amorphous In-Ga oxide (In:Ga = 3:1), O atom (neighbours Ga at 1.82 Å (which has 5 O), In at 2.06 Å (7 O), In at 2.10 Å (6 O)), defect-free, quenched sample 2, 1 eV broadening, energy scale calibrated to ZnO's measured peak
functional: r²SCAN with half a core hole
remark: not checked against measurements; a learned potential made the glass
peak absorption cross section at the oxygen K edge (1st peak out of 3): 0.73 Mb
σ_abs at O K-edge peak 2 of 3: 0.81 Mb
maximum cross-section of the 3rd of 3 peaks in the O K-edge absorption spectrum: 0.95 Mb

amorphous SiO₂ surface bearing 4.1 OH groups per nm², reaction pyrrole → NC4H4* + H* (by N-H scission, opening one of the surface's Si-O bonds), 1.45 nm² cell
functional: optB88-vdW//r²SCAN+rVV10
remark: r2SCAN+rVV10 missed its lab check on barriers; one patch of a glass that a learned potential made; the slab has a lower form
transition-state level, with the zero of energy at the separated reactants: 1.21 eV

amorphous indium gallium oxide (2:1 In:Ga) with one O replaced by Cl, at an O site originally bonded to In at 2.16 Å, In at 2.17 Å, In at 2.25 Å, In at 2.30 Å
functional: DD-PBE0
remark: a learned potential made the glass; not checked against measurements; one site in one model; may include the glass's own relaxation
trap depth Ec − Et (+1/-1): -0.90 eV

a-In-Ga-Zn-O (In:Ga:Zn = 2:1:2) containing an H_i defect, mean over samples
functional: HSE06
remark: a learned potential made the glass; not checked against measurements; the RPA puts such levels lower in energy
(+1/-1) CTL below the CBM (minimum-energy site for each charge, hydridic H only at -1): -1.07 eV

third transition state in the aqueous cleavage of the Si-Si bond of Si(NH2)3-SiH3 (a cluster model of silicon-rich nitride) by HF, 3 further explicit waters, etchant at 1 mol/L, associative path; at this point: 2 H transfers
functional: ωB97M-V/SMD//B3LYP-D4
WBI(Si–Si_leaving): 0.88
IAO charge on the central Si atom: 1.41 e
net atomic charge of the leaving Si from IAO population analysis: 0.26 e

ZrRuSi (P-62m), r2SCAN structure
functional: LAK + Boltzmann transport with a constant mean free path
remark: not checked against measurements
Δρ⊥/ρ0 (orbital, averaged over three axes, Bλ = 100 T·nm): 1.8 %
Δρ⊥/ρ0 (orbital, averaged over three axes, Bλ = 1000 T·nm): 56 %
orbital Δρ/ρ (B ∥ I, three-axis average, Bℓ = 100 T nm): 0.70 %
orbital Δρ/ρ (B ∥ I, three-axis average, Bℓ = 1000 T nm): 13 %

pair of bare Mo(110) and, as its reference, amorphous HfO₂ with 6.7 OH/nm², initial uptake of tetrakis(dimethylamido)hafnium after the inhibitor butylphosphonic acid (100 Pa; a layer with a one-molecule gap in each cell wherever it stays), precursor at 10 Pa
functional: transition-state theory on optB88-vdW//r²SCAN+rVV10 (no better than guessing on published processes)
remark: r2SCAN+rVV10 missed its lab check on sticking probabilities; first steps on ideal surfaces, not a film's selectivity; one patch of a glass that a learned potential made; this approach missed its lab check on selectivity; uptake on HfO2 may be too high; uptake on Mo(110) may be too low
log10 of the ratio of the uptake rate on Mo(110) to that on HfO₂ at 150 °C: -46.1
log10 of the ratio of the uptake rate on Mo(110) to that on HfO₂ at 250 °C: -38.9

AlMe3 on the 2×1-reconstructed Si(100) surface, Br-terminated with one Br on each dimer atom, coverage 0.85 per nm², intact
functional: CCSD(T)-corrected RPA+rSE//r²SCAN+rVV10
remark: not checked against measurements; counts from the monomer, though the vapour can be largely dimers; at best metastable, as a reacted form is lower in r2SCAN+rVV10
adsorbate binding energy Eb (more negative = stronger binding): -0.41 eV